AlIrSc2 (space group Fm-3m, cubic)
functional: r2SCAN
shear modulus μ: 58 GPa
elastic modulus: 151 GPa

Ag5Mn4Ga5CrTe15 (space group Cm)
functional: r2SCAN
shear modulus μ: 14 GPa
elastic modulus: 37 GPa

SnScS3 (space group R-3, rhombohedral)
functional: r2SCAN
shear modulus μ: 26 GPa
elastic modulus: 65 GPa

GaMgLi2 (space group F-43m, cubic)
functional: r2SCAN
shear modulus μ: 26 GPa
elastic modulus: 63 GPa

yttrium tritelluride (space group Cmcm, orthorhombic)
functional: r²SCAN+rVV10
shear modulus μ: 25 GPa
elastic modulus: 63 GPa

magnesium germanium diphosphide (space group P-4m2, tetragonal)
functional: r2SCAN
shear modulus μ: 34 GPa
elastic modulus: 88 GPa

Cu2RhHf (space group I4/mmm, tetragonal)
functional: r2SCAN
shear modulus μ: 61 GPa
elastic modulus: 164 GPa

Ga3ZnKP4 (space group R3m, rhombohedral)
functional: r2SCAN
shear modulus μ: 41 GPa
elastic modulus: 100 GPa

AlGaSi2Se2 (space group P-3m1, trigonal)
functional: r²SCAN+D4
shear modulus μ: 23 GPa
elastic modulus: 58 GPa

Tl2Ti2O7 (space group Fd-3m)
functional: r2SCAN
shear modulus μ: 41 GPa
elastic modulus: 114 GPa

Al4Mn3Ge2 (space group Fdd2, orthorhombic)
functional: r2SCAN
shear modulus μ: 39 GPa
elastic modulus: 102 GPa

AlCo4Mn2Si (space group R-3m, rhombohedral)
functional: r2SCAN
shear modulus μ: 128 GPa
elastic modulus: 321 GPa

ZrSiTe (space group P4/nmm)
functional: r²SCAN+D4
shear modulus μ: 40 GPa
elastic modulus: 94 GPa

AuAg2Ge5P6 (space group I-42m, tetragonal)
functional: r²SCAN+rVV10
shear modulus μ: 43 GPa
elastic modulus: 109 GPa

half-Heusler MgLiP (space group F-43m, cubic)
functional: r2SCAN
shear modulus μ: 47 GPa
elastic modulus: 110 GPa

MgLiNaTe2 (space group P3m1, trigonal)
functional: r²SCAN+rVV10
shear modulus μ: 15 GPa
elastic modulus: 37.9 GPa

Zr8S13Cl (space group R3, rhombohedral)
functional: r2SCAN
shear modulus μ: 32 GPa
elastic modulus: 79 GPa

ordered BeTe0.8Se0.2 (space group R3m, rhombohedral)
functional: r²SCAN+rVV10
shear modulus μ: 45 GPa
elastic modulus: 109 GPa

NaAsP2S6 (space group P1)
functional: r2SCAN
shear modulus μ: 6 GPa
elastic modulus: 15 GPa

MnBiSbO6 (space group P312, trigonal)
functional: r²SCAN+rVV10
shear modulus μ: 73 GPa
elastic modulus: 189 GPa

Cu2Li (space group Fd-3m, cubic)
functional: r2SCAN
shear modulus μ: 40 GPa
elastic modulus: 104 GPa

ThYB5 (space group C2/c, monoclinic)
functional: r2SCAN
shear modulus μ: 104 GPa
elastic modulus: 248 GPa

Ta3Al2C (space group P4132)
functional: r2SCAN
shear modulus μ: 134 GPa
elastic modulus: 334 GPa

Sn3La5O (space group P63/mcm, hexagonal)
functional: r²SCAN+rVV10
shear modulus μ: 36 GPa
elastic modulus: 90 GPa

ordered In0.2Al0.8N (space group I-4m2, tetragonal)
functional: r2SCAN
shear modulus μ: 107 GPa
elastic modulus: 272 GPa

antifluorite Be2Si
functional: PBEsol
shear modulus μ: 48 GPa
elastic modulus: 125 GPa

U3Ra2O11 (space group Cm, monoclinic)
functional: r²SCAN+U
shear modulus μ: 28 GPa
elastic modulus: 74 GPa

CdBiBa2O6 (space group Fm-3m, cubic)
functional: r2SCAN
shear modulus μ: 57 GPa
elastic modulus: 145 GPa

TiAuGa (space group F-43m)
functional: r2SCAN
shear modulus μ: 52 GPa
elastic modulus: 137 GPa

lithium metavanadate (space group R3c, rhombohedral)
functional: r2SCAN
shear modulus μ: 46 GPa
elastic modulus: 120 GPa

zirconium trihydride (space group Pm-3n, cubic)
functional: r2SCAN
shear modulus μ: 71 GPa
elastic modulus: 183 GPa

Ti3LaSr2O9 (space group P-3c1, trigonal)
functional: r2SCAN
shear modulus μ: 89 GPa
elastic modulus: 230 GPa